r2SCAN+rVV10 on rescaled rev-vdW-DF2 geometries predicts that one F atom filling a single Si vacancy 0.6 Å beneath the Co/Si-terminated (100) facet of CoSi (F shifts off the site during geometry optimization) (remark: the same calculation in rev-vdW-DF2 missed its lab check on pure metals; the slab may have a lower magnetic state; the clean slab may be magnetic; metastable, as the impurity lies lower away from the site) has an E_f(F_Si) vs. HF(g) − 0.5 H2(g) and solid Si of 1.97 eV.
BEEF-vdW on rescaled rev-vdW-DF2 geometries gives Sn in place of one Si atom in the top plane of the Si-terminated NiSi2(111) surface (remark: the same calculation in rev-vdW-DF2 missed its lab check on pure metals) a Sn-for-Si substitution energy vs. α-Sn(s) and Si(s) of -0.33 eV and a solute segregation energy (zero at the corresponding site 4.6 Å deep, negative where this site is more stable) of -1.59 eV.
BEEF-vdW on rescaled rev-vdW-DF2 geometries gives C in place of one Al atom in the top plane of the Al/Ru-terminated RuAl(110) surface (C relaxes off the site) (remark: the same calculation in rev-vdW-DF2 missed its lab check on pure metals) a ΔE for host + CH4(g) → host with C in place of one Al + 2 H2(g) + Al(s) of 3.75 eV and a solute segregation energy (zero at the corresponding site 4.2 Å deep, negative where this site is more stable) of -1.20 eV.
RPBE on rescaled rev-vdW-DF2 geometries gives substitutional Si at the Ti site 4.0 Å below the Al-terminated Al3Ti(110) surface (Si shifts off the site during geometry optimization) (remark: the same calculation in rev-vdW-DF2 missed its lab check on pure metals) a Si_Ti defect formation energy with chemical potentials from solid Si and solid Ti of 2.01 eV.
RPBE on rescaled rev-vdW-DF2 geometries gives Br in place of one Rh atom 1.8 Å below the Rh(100) surface (Br relaxes off the site) (remark: the same calculation in rev-vdW-DF2 missed its lab check on pure metals; metastable, as the impurity lies over 1 eV lower away from the site) an E_f(Br_Rh) vs. HBr(g) − 0.5 H2(g) and solid Rh of 2.85 eV and a solute segregation energy (zero at the corresponding site 3.7 Å deep, negative where this site is more stable) of -0.71 eV.
r2SCAN+rVV10 on rescaled rev-vdW-DF2 geometries predicts that F in place of one Si atom 4.4 Å below the Si-terminated tetragonal WSi2(112) surface (remark: the same calculation in rev-vdW-DF2 missed its lab check on pure metals) has an E_f(F_Si) vs. HF(g) − 0.5 H2(g) and solid Si of 3.48 eV.
r2SCAN predicts that Mo-for-Ti substitution in amorphous Ti42Si8N50 (averaged over sites) (remark: not checked against measurements; a learned potential made the glass) has a formation energy of the substitutional atom, bulk Mo and Ti references of 2.40 eV.
rev-vdW-DF2 predicts that the Sc-terminated ScSi(010) slab with F substituted at one Sc site 2.6 Å below the surface (axes c < a < b, F relaxes off the site) (remark: this method missed its lab check on pure metals) has an E_f(F_Sc) vs. HF(g) − 0.5 H2(g) and solid Sc of 2.30 eV and a solute segregation energy (zero at the corresponding site 4.8 Å deep, negative where this site is more stable) of -0.07 eV.
RPBE on rescaled rev-vdW-DF2 geometries predicts that a single Ge-for-Al substitution 2.5 Å under the mixed Al–Sc termination of Al3Sc(111) (remark: the same calculation in rev-vdW-DF2 missed its lab check on pure metals) has a Ge_Al defect formation energy with chemical potentials from solid Ge and solid Al of -0.07 eV and a solute segregation energy (zero at the corresponding site 4.9 Å deep, negative where this site is more stable) of -0.14 eV.
rev-vdW-DF2 predicts that one indium atom incorporated on the silicon sublattice in the outermost plane of the silicon-terminated (10-12) face of NbSi2 (remark: this method missed its lab check on pure metals) has an E_subst for In replacing Si, with μ(In) = E(InH3, gas) − (3/2)E(H2, gas) and μ(Si) = E(solid Si) per atom of -1.59 eV and a solute segregation energy (zero at the corresponding site 4.1 Å deep, negative where this site is more stable) of -1.35 eV.
RPBE on rescaled rev-vdW-DF2 geometries predicts that Cu in place of one Al atom 2.2 Å below the Al/Rh-terminated RhAl(110) surface (remark: the same calculation in rev-vdW-DF2 missed its lab check on pure metals; run without spin, though it may be magnetic) has a Cu_Al defect formation energy with chemical potentials from solid Cu and solid Al of 1.96 eV and a solute segregation energy (zero at the corresponding site 4.3 Å deep, negative where this site is more stable) of 0.19 eV.
BEEF-vdW on rescaled rev-vdW-DF2 geometries gives a single Zn dopant replacing a host atom 4.6 Å under the Ta(110) surface (remark: the same calculation in rev-vdW-DF2 missed its lab check on pure metals) a Zn_Ta defect formation energy with chemical potentials from solid Zn and solid Ta of 0.45 eV.